First-principles data

monoclinic C$_{12}$H$_{17}$IO$_3$ [P2$_1$] / r²SCAN+rVV10 / electron mass (along b) 2.6 m_e / electron mass (at 3° from a) 4.8 m_e / electron mass (at 3° from the normal to the ab plane) 20 m_e